- LaAuGa2Al4 (P4/mmm), Hg substituting for Ga, 1 in 8: r²SCAN+SOC electronic density of states near the Fermi level (within about 0.4 eV) 0.213 states/eV per atom
- tetragonal Y2IrNi (P4/mmm, no. 123): DFT (r2SCAN) electronic density of states near the Fermi level (within about 0.4 eV) 0.527 states/eV per atom
- monoclinic Ni2AuAg3Pd6In3 (Cm, no. 8): DFT (r2SCAN) (remark: doubtful) electronic density of states near the Fermi level (within about 0.4 eV) 0.528 states/eV per atom, electron spin polarization in an energy window around EF -33.42 %, largest local magnetic moment (spin contribution) 1.126 Bohr magnetons, energy relative to the composition-weighted average of AuAgPd2In and NiAgPd2In in their R3m forms 7.862 meV/atom
- triclinic Ni3AuSn2Bi (P1, no. 1): GAM electronic density of states near the Fermi level (within about 0.4 eV) 0.504 states/eV per atom
- tetragonal Co2Ni3Si10 (I4/mmm, no. 139), Ge dopant on a Si site (site 1 of 3), 5% Ge doping: DFT (r2SCAN) electronic density of states near the Fermi level (within about 0.4 eV) 0.161 states/eV per atom
- tetragonal ZrWN (P4/nmm, no. 129): hybrid DFT (HSE06) electronic density of states near the Fermi level (within about 0.4 eV) 0.665 states/eV per atom
- cubic SrW4O12 (Im-3m, no. 229), neutral O vacancy defect, 34 atoms per supercell: hybrid DFT (HSE06) (remark: doubtful) electronic density of states near the Fermi level (within about 0.4 eV) 0.196 states/eV per atom
- monoclinic V2CuGa (P21/m, no. 11): HSE12s (remark: doubtful) electronic density of states near the Fermi level (within about 0.4 eV) 0.384 states/eV per atom
- RuAl12 (Im-3): r²SCAN+rVV10+SOC electronic density of states near the Fermi level (within about 0.4 eV) 0.263 states/eV per atom
- PdAgS4 (P2/c): N12 electronic density of states near the Fermi level (within about 0.4 eV) 0.541 states/eV per atom
- monoclinic TiMo3Al12 (Cm, no. 8), W dopant on a Mo site (site 1 of 3), 1-in-6 replacement: DFT (PBEsol) (remark: doubtful: the average over energy may be far from the value at the Fermi level itself, and can even change the other way) electronic density of states near the Fermi level (within about 0.4 eV) 0.386 states/eV per atom
- tetragonal Ir4Rh5 (I4/mmm, no. 139): HSE12 electronic density of states near the Fermi level (within about 0.4 eV) 0.745 states/eV per atom